crystal  symmetry  system  method  result
monoclinic Ru7Si2O12  C2/c  with the lattice vectors of Fe7Si2O12  HSE06  electronic density of states near the Fermi level (within about 0.4 eV) 0.181 states/eV per atom; spin polarization ratio near the Fermi energy 15.84 %; max. atomic spin moment m_s 1.906 μ_B
Ta2Nb4As3P3  Cm  -  SOGGA  electronic density of states near the Fermi level (within about 0.4 eV) 0.252 states/eV per atom